First-principles data

formula	case	functional	remark	relative energy with respect to the wurtzite phase [meV per formula unit]
rock-salt GaN doped with 25 at.% Er (cation basis)	no applied stress, one SQS realization with cell contents Ga₃₆Er₁₂N₄₈	GGA-PBEsol	the same calculation in r2SCAN+rVV10 missed its lab check	494.4
layered hexagonal AlN co-doped with 16.7 cat% Zn and 16.7 cat% Si, held flat	no applied stress, one SQS realization with cell contents Al₃₂Zn₈Si₈N₄₈	DFT-LDA	not checked against measurements	293.4
sphalerite-structure AlN:Sc (41.7 at.% of cations)	no applied stress, one SQS realization with cell contents Al₂₈Sc₂₀N₄₈	r²SCAN	not checked against measurements	113.3
cubic (zinc blende) Al₀.₆₇Sc₀.₃₃N with 8.33% cation substitution by Be and 8.33% anion substitution by O	no applied stress, one SQS realization with cell contents Al₂₈Sc₁₆Be₄N₄₄O₄	DFT-LDA	not checked against measurements	107.3
zinc blende GaN doped with Zr on 12.5% of cation sites, charge-compensated by cation vacancies on 4.17% of cation sites	no applied stress, one SQS realization with cell contents Ga₄₀Zr₆N₄₈	DFT-LDA	not checked against measurements	40.4
layered hexagonal (held flat) Al0.75Sc0.25N with B on 8.33% of the cation sites	stress-free, one quasi-random Al32Sc12B4N48 cell	r²SCAN	not checked against measurements	166.4
zinc blende AlN doped with Si on 6.25% of cation sites, charge-compensated by cation vacancies on 2.08% of cation sites	no applied stress, one SQS realization with cell contents Al₄₄Si₃N₄₈	DFT-LDA	not checked against measurements	48.7
sphalerite-structure GaN:B (20.8 at.% of cations)	no applied stress, one SQS realization with cell contents Ga₃₈B₁₀N₄₈	r²SCAN	not checked against measurements	29.3
layered hexagonal Al₀.₇₅Sc₀.₂₅N doped with 2.08 cat% Y, held flat	no applied stress, one SQS realization with cell contents Al₃₅Sc₁₂YN₄₈	r²SCAN+rVV10	not checked against measurements	117.9
layered hexagonal GaN doped with 4.17 cat% Er, held flat	no applied stress, one SQS realization with cell contents Ga₄₆Er₂N₄₈	DFT-LDA	not checked against measurements	448.9
layered hexagonal AlN co-doped with 25 cat% Ca and 25 cat% Hf, held flat	no applied stress, one SQS realization with cell contents Al₂₄Ca₁₂Hf₁₂N₄₈	DFT-LDA	not checked against measurements	59.6
Al₀.₆₇Sc₀.₃₃N in the NaCl (B1) structure with 12.5% hafnium on the metal sites and compensating metal vacancies on 4.17% of them	no applied stress, one SQS realization with cell contents Al₂₄Sc₁₆Hf₆N₄₈	r²SCAN	the same calculation in r2SCAN+rVV10 missed its lab check	61.6
sphalerite-structure AlN:In (8.33 at.% of cations)	no applied stress, one SQS realization with cell contents Al₄₄In₄N₄₈	r²SCAN+rVV10	not checked against measurements	26.5
layered hexagonal Al₀.₆₇Sc₀.₃₃N doped with 8.33 cat% Ga, held flat	no applied stress, one SQS realization with cell contents Al₂₈Sc₁₆Ga₄N₄₈	DFT-LDA	not checked against measurements	52.5
(Ca, Ta)-codoped GaN in the rocksalt structure (33.3% and 16.7% of cation sites, respectively)	no applied stress, one SQS realization with cell contents Ga₂₄Ca₁₆Ta₈N₄₈	GGA-PBEsol	the same calculation in r2SCAN+rVV10 missed its lab check	85.9
layered hexagonal AlN doped with 33.3 cat% Er, held flat	no applied stress, one SQS realization with cell contents Al₃₂Er₁₆N₄₈	r²SCAN	not checked against measurements	209.7
Sc-alloyed layered hexagonal GaN (buckling fixed at zero) with an overall Sc cation fraction of 41.7% and layer-by-layer dopant filling of contiguous basal planes	relaxed lattice, Ga₂₈Sc₂₀N₄₈ simulation cell	r²SCAN+rVV10	not checked against measurements	146.3
(Ca, O)-codoped rock-salt AlN with 4.17% of the cations replaced by Ca and 4.17% of the anions by O	no applied stress, one SQS realization with cell contents Al₄₆Ca₂N₄₆O₂	DFT-LDA	the same calculation in r2SCAN+rVV10 missed its lab check	208.9
layered hexagonal GaN co-doped with 25 cat% Mg and 25 cat% Si, held flat	no applied stress, one SQS realization with cell contents Ga₂₄Mg₁₂Si₁₂N₄₈	HSE06 on r²SCAN+rVV10 geometries	not checked against measurements	410.0
rock-salt AlN doped with 25 at.% Sc (cation basis)	no applied stress, one SQS realization with cell contents Al₃₆Sc₁₂N₄₈	HSE06 on r²SCAN+rVV10 geometries	the same calculation in r2SCAN+rVV10 missed its lab check	125.5
rock-salt GaN doped with 41.7 at.% Y (cation basis)	no applied stress, one SQS realization with cell contents Ga₂₈Y₂₀N₄₈	HSE06 on r²SCAN+rVV10 geometries	the same calculation in r2SCAN+rVV10 missed its lab check	341.2
50 cation% Sc-doped layered hexagonal GaN (buckling suppressed, dopants filling complete columns parallel to c)	relaxed lattice, Ga₂₄Sc₂₄N₄₈ simulation cell	DFT-LDA	not checked against measurements	62.3
sphalerite-type AlN with Zn and Zr occupying 4.17% and 4.17% of the cation sublattice, respectively	no applied stress, one SQS realization with cell contents Al₄₄Zn₂Zr₂N₄₈	GGA-PBEsol	not checked against measurements	55.8
layered hexagonal GaN co-doped with 8.33 cat% Ca and 8.33 cat% Si, held flat	no applied stress, one SQS realization with cell contents Ga₄₀Ca₄Si₄N₄₈	GGA-PBEsol	not checked against measurements	397.4
layered hexagonal Al₀.₇₅Sc₀.₂₅N doped with 4.17 cat% In, held flat	no applied stress, one SQS realization with cell contents Al₃₄Sc₁₂In₂N₄₈	DFT-LDA	not checked against measurements	97.3
layered hexagonal GaN doped with 8.33 cat% Gd, held flat	no applied stress, one SQS realization with cell contents Ga₄₄Gd₄N₄₈	GGA-PBEsol	not checked against measurements	397.5
layered hexagonal (held flat) Al0.75Sc0.25N with Zn on 18.8% of the cation sites and compensating vacancies on 6.25% of the N sites	stress-free, one quasi-random Al27Sc12Zn9N45 cell	GGA-PBEsol	not checked against measurements	24.3
zinc blende GaN with Zr on 6.25% of the cation sites and compensating vacancies on 2.08% of the cation sites	stress-free, one quasi-random Ga44Zr3N48 cell	r²SCAN	not checked against measurements	23.6
layered hexagonal Al₀.₆₇Sc₀.₃₃N doped with 4.17 cat% In, held flat	no applied stress, one SQS realization with cell contents Al₃₀Sc₁₆In₂N₄₈	DFT-LDA	not checked against measurements	47.3
zinc blende AlN with Hf on 12.5% of the cation sites and compensating vacancies on 4.17% of the cation sites	stress-free, one quasi-random Al40Hf6N48 cell	GGA-PBEsol	not checked against measurements	85.8
rock salt GaN with Sb on 8.33% of the cation sites	stress-free, one quasi-random Ga44Sb4N48 cell	HSE06 on r²SCAN+rVV10 geometries	the same calculation in r2SCAN+rVV10 missed its lab check; a structure has almost no gap, so the k-mesh may be too coarse	877.6
layered hexagonal AlN doped with 16.7 cat% Dy, held flat	no applied stress, one SQS realization with cell contents Al₄₀Dy₈N₄₈	HSE06 on r²SCAN+rVV10 geometries	not checked against measurements	247.1